DFT results

CdZn<sub>5</sub>S<sub>6</sub> in P3m1 | PBEsol+U | mean atomic volume 19.3 Å³ per atom